When Ag2NiF8 (P21/c) is calculated with r2SCAN+U shifted to the HSE06 gap, the refractive index at long wavelengths is 1.97, the electronic permittivity is 3.87, the refractive index at 589 nm is 2.21, the birefringence at long wavelengths is 0.528, the birefringence at 589 nm is 0.727 and the onset of direct absorption at 1 per μm is 2.31 eV. When SnBi₄S₇ (P-3m1) is calculated with r2SCAN shifted to the HSE06 gap with spin–orbit coupling, the refractive index at long wavelengths is 4.14, the electronic permittivity is 17.2, the refractive index at 589 nm is 4.73, the birefringence at long wavelengths is 0.338, the birefringence at 589 nm is 0.137 and the onset of direct absorption at 1 per μm is 0.76 eV. We ran r2SCAN+rVV10 shifted to the HSE06 gap on Ba₃AsP₂ (P-62m) and found that its refractive index at long wavelengths is 2.69, its electronic permittivity is 7.23, its refractive index at 589 nm is 2.88, its birefringence at long wavelengths is 0.394, its birefringence at 589 nm is 0.316 and its onset of direct absorption at 1 per μm is 1.72 eV. We ran r2SCAN+rVV10 shifted to the HSE06 gap on C10H20N2O6 (P21/c) and found that its refractive index at long wavelengths is 1.55, its electronic permittivity is 2.39, its refractive index at 589 nm is 1.56, its birefringence at long wavelengths is 0.072, its birefringence at 589 nm is 0.078 and its Abbe number is 65. We ran r2SCAN+rVV10 shifted to the HSE06 gap on ZnHg₂Te₃ (Cc) and found that its refractive index at long wavelengths is 3.26, its electronic permittivity is 10.6, its refractive index at 589 nm is 3.68, its birefringence at long wavelengths is 0.035, its birefringence at 589 nm is 0.103 and its onset of direct absorption at 1 per μm is 0.71 eV. We ran r2SCAN+rVV10 shifted to the HSE06 gap on VNp₂K₂S₆ (C2/m) and found that its refractive index at long wavelengths is 2.46, its electronic permittivity is 6.03, its refractive index at 589 nm is 2.93, its birefringence at long wavelengths is 0.501, its birefringence at 589 nm is 1.084 and its onset of direct absorption at 1 per μm is 1.54 eV. We ran r2SCAN shifted to the HSE06 gap on RaThN2 (P63/mmc) and found that its refractive index at long wavelengths is 2.73, its electronic permittivity is 7.43, its refractive index at 589 nm is 3.07, its birefringence at long wavelengths is 0.027, its birefringence at 589 nm is 0.263 and its onset of direct absorption at 1 per μm is 1.56 eV. When YNaAt₄ (P2/m) is calculated with r2SCAN+rVV10 shifted to the HSE06 gap, the refractive index at long wavelengths is 2.17, the electronic permittivity is 4.72, the refractive index at 589 nm is 2.29, the birefringence at long wavelengths is 0.058, the birefringence at 589 nm is 0.078 and the Abbe number is 12. We ran r2SCAN+rVV10 shifted to the HSE06 gap on USr₂Na₃S₆ (C2/m) and found that its refractive index at long wavelengths is 2.12, its electronic permittivity is 4.50, its refractive index at 589 nm is 2.22, its birefringence at long wavelengths is 0.055, its birefringence at 589 nm is 0.064 and its Abbe number is 15. We ran r2SCAN+U shifted to the HSE06 gap on Mn₅Sr₆O₁₅ (R32) and found that its refractive index at long wavelengths is 2.11, its electronic permittivity is 4.47, its refractive index at 589 nm is 2.20, its birefringence at long wavelengths is 0.172, its birefringence at 589 nm is 0.213 and its onset of direct absorption at 1 per μm is 2.70 eV. When Rb3Y3NpTe8 (R-3m) is calculated with r2SCAN+rVV10 shifted to the HSE06 gap, the refractive index at long wavelengths is 2.44, the electronic permittivity is 5.96, the refractive index at 589 nm is 3.05, the birefringence at long wavelengths is 0.224, the birefringence at 589 nm is 0.854 and the onset of direct absorption at 1 per μm is 1.97 eV. When MnBrF (P2₁/m) is calculated with r2SCAN+U+rVV10 shifted to the HSE06 gap, the refractive index at long wavelengths is 1.77, the electronic permittivity is 3.14, the refractive index at 589 nm is 1.80, the birefringence at long wavelengths is 0.042, the birefringence at 589 nm is 0.047 and the Abbe number is 36. When C9H4CoN2O4 (P21/c) is calculated with r2SCAN+rVV10 shifted to the HSE06 gap, the refractive index at long wavelengths is 1.81, the electronic permittivity is 3.28, the refractive index at 589 nm is 1.85, the birefringence at long wavelengths is 0.306, the birefringence at 589 nm is 0.335 and the Abbe number is 32. We ran r2SCAN+rVV10 shifted to the HSE06 gap on C₂₁H₁₅FO₂ (P2₁) and found that its refractive index at long wavelengths is 1.80, its electronic permittivity is 3.24, its refractive index at 589 nm is 1.85, its birefringence at long wavelengths is 0.138, its birefringence at 589 nm is 0.161 and its Abbe number is 19. We ran r2SCAN+rVV10 shifted to the HSE06 gap on SnBaCs₂O₄ (I-4) and found that its refractive index at long wavelengths is 1.77, its electronic permittivity is 3.14, its refractive index at 589 nm is 1.81, its birefringence at long wavelengths is 0.042, its birefringence at 589 nm is 0.045 and its Abbe number is 33. We ran r2SCAN+U+rVV10 shifted to the HSE06 gap on MnMgCsCl₆ (C2) and found that its refractive index at long wavelengths is 1.75, its electronic permittivity is 3.07, its refractive index at 589 nm is 1.73, its birefringence at long wavelengths is 0.189, its birefringence at 589 nm is 0.350 and its onset of direct absorption at 1 per μm is 1.93 eV. We ran r2SCAN+rVV10 shifted to the HSE06 gap on C₁₆H₁₀CoN₁₂ (C2/m) and found that its refractive index at long wavelengths is 1.71, its electronic permittivity is 2.94, its refractive index at 589 nm is 1.74, its birefringence at long wavelengths is 0.127, its birefringence at 589 nm is 0.138 and its Abbe number is 36. We ran r2SCAN shifted to the HSE06 gap on InNb3O9 (P21) and found that its refractive index at long wavelengths is 2.25, its electronic permittivity is 5.07, its refractive index at 589 nm is 2.33, its birefringence at long wavelengths is 0.028, its birefringence at 589 nm is 0.030 and its Abbe number is 23. When SiH₂Br₆ (C2/c) is calculated with r2SCAN+rVV10 shifted to the HSE06 gap, the refractive index at long wavelengths is 1.76, the electronic permittivity is 3.11, the refractive index at 589 nm is 1.80, the birefringence at long wavelengths is 0.070, the birefringence at 589 nm is 0.075 and the Abbe number is 36. When BiK₂Rb (Fm-3m) is calculated with r2SCAN shifted to the HSE06 gap with spin–orbit coupling, the refractive index at long wavelengths is 2.90, the electronic permittivity is 8.43, the refractive index at 589 nm is 3.32, the onset of direct absorption at 1 per μm is 0.52 eV, the calculated onset above band gap is 0.10 eV and the onset of direct absorption at 10 per μm is 1.78 eV. We ran r2SCAN+rVV10 shifted to the HSE06 gap on EuBa₃Br₈ (I4/mmm) and found that its refractive index at long wavelengths is 1.73, its electronic permittivity is 3.00, its refractive index at 589 nm is 1.76, its birefringence at long wavelengths is 0.000, its birefringence at 589 nm is 0.000 and its Abbe number is 44. We ran r2SCAN+rVV10 shifted to the HSE06 gap on HfCu₂Cs₂Se₄ (C222) and found that its refractive index at long wavelengths is 2.31, its electronic permittivity is 5.33, its refractive index at 589 nm is 2.45, its birefringence at long wavelengths is 0.116, its birefringence at 589 nm is 0.148 and its Abbe number is 12. We ran r2SCAN+U shifted to the HSE06 gap on V₅O₁₂ (P2₁/c) and found that its refractive index at long wavelengths is 2.30, its electronic permittivity is 5.31, its refractive index at 589 nm is 2.62, its birefringence at long wavelengths is 0.077, its birefringence at 589 nm is 0.488 and its onset of direct absorption at 1 per μm is 2.00 eV. We ran r2SCAN+rVV10 shifted to the HSE06 gap on KH2SeI (Pmma) and found that its refractive index at long wavelengths is 1.71, its electronic permittivity is 2.93, its refractive index at 589 nm is 1.75, its birefringence at long wavelengths is 0.140, its birefringence at 589 nm is 0.163 and its Abbe number is 23.